Calculated properties

| crystal | space group | system | lab value | method | remark | CBM effective mass [m_0] |
|---|---|---|---|---|---|---|
| orthorhombic Ag2 Ba1 Hf1 Se4 | I222, #23 | - | - | LDA | doubtful | 0.50 |
| monoclinic aluminum sulfide | Cm, #8 | in the Ga2S3 lattice | - | r2SCAN | - | 0.48 |
| monoclinic Ga1 Mg1 N3 Si1 | Cc, #9 | ε_biax = +2% in the (001) plane | - | PBEsol | - | 0.29 |
| monoclinic C4H8Cl2N8Zn | P21/c, #14 | under an applied pressure of 6 GPa | - | r2SCAN+rVV10 | - | 1.92 |
| LiAuCl2 | R-3m | - | - | PBEsol | - | 0.56 |
| tetragonal lithium cyanamide | I4/mmm, #139 | ε_biax = +1% in the (001) plane | - | optB88-vdW | - | 0.85 |
| 21R-silicon carbide | - | under an applied pressure of 4 GPa | SiC (phase not stated) at ambient pressure: electron mass = 0.6 m_e | PBEsol | - | 0.50 |
| monoclinic C7H5Bi | Pc, #7 | - | - | optB88-vdW | - | 0.73 |
| tetragonal Au1 Ba4 Cu1 Sb2 | P4/mmm, #123 | - | - | rSCAN | - | 0.19 |
| Pb2Hg3SSe4 | R3m | - | - | PBEsol | - | 0.16 |
| monoclinic C10H10Cl6IN2P | C2/m, #12 | - | - | HSE06+D3(BJ) | - | 1.13 |
| fergusonite LaNbO4 | C2/c | +1.5% shear strain between [100] and [010] | - | r2SCAN | doubtful | 1.33 |
| triclinic C8H12S4 | P-1, #2 | under an applied pressure of 1.5 GPa | - | TASK | doubtful | 2.05 |
| Mg2Zn5S4Se3 | R3m | - | - | r2SCAN | - | 0.19 |
| tetragonal Li2 Mg1 S4 Si1 | I-42m, #121 | - | - | PBEsol | - | 0.53 |
| CoAg3C6N6 | P-31m | - | - | PBEsol | - | 1.45 |
| CdSnO2 | Pmm2 | at 8 GPa | - | HISS | - | 0.28 |
| orthorhombic CH4N2Se | Pmc21, #26 | in the CH4N2S lattice | - | TASK | doubtful: a control may not isolate what it is meant to, or may not be quite as described | 1.50 |
| monoclinic Ca2 Cl2 O1 S1 | C2, #5 | - | - | rev-vdW-DF2 | doubtful | 0.71 |
| Ba2GaTaO6 | Fm-3m | - | - | mTASK | doubtful | 1.32 |
| monoclinic Br1 C1 Ca2 I1 N1 P1 | Pm, #6 | - | - | vdW-DF-C09 | doubtful | 1.57 |
| orthorhombic Ba1 Hf1 S4 Sr1 | Cmmm, #65 | +1% (001) biaxial strain, out-of-plane dimension fixed | - | HSE06 | doubtful | 0.27 |
| Cd2Zn3Te5 | I-4m2 | - | - | r2SCAN | - | 0.10 |
| trigonal Fe1 I1 O6 Rb1 | P312, #149 | - | - | HLE17 | doubtful | 2.45 |